DFT results

At the DFT (PBEsol) level, Fe at the Pd position (FePd) in cubic PdIn (Pm-3m, #221) (1 out of 16) shows a density of states within about 0.4 eV of the Fermi level of 0.373 states/eV per atom, a spin polarisation near the Fermi level of -7.85 % and a largest spin moment on one atom of 2.177 μB.

At the hybrid DFT (HSE06) level, the (110) tetragonal ScNi2Zn surface (P4/mmm, #123) (d_slab = 8.8 Å) shows a work function of 3.97 eV.

According to optB88-vdW, the (101) tetragonal Ta2Rh surface (I4/mcm, #140) (d_slab = 11.9 Å) has a density of states within about 0.2 eV of the Fermi level of 0.976 states/eV per atom.

At the DFT (PBEsol) level, the (100) tetragonal ZrNbGa surface (P4/nmm, #129) (d_slab = 7.6 Å) shows a computed band gap of 0.00 eV.